DFT results

Q: What does transition-state theory on r²SCAN+rVV10 (no better than guessing on published processes) give for the initial uptake of (ethylcyclopentadienyl)(pyrrolyl)ruthenium with no inhibitor on clean W(110) compared with amorphous SiO2 with an OH density of 4.1 nm⁻² (at 10 Pa precursor) (remark: this method missed its lab check on sticking probabilities; first steps on ideal surfaces, not a film's selectivity; one patch of a glass that a learned potential made; the slab has a lower form; this approach missed its lab check on selectivity; uptake on SiO2 is rough; uptake on W(110) may be too high)?
A: The log10 of the W(110)/SiO2 uptake rate ratio at 250 °C is 5.8 and the log10 of the W(110)/SiO2 uptake rate ratio at 350 °C is 4.9.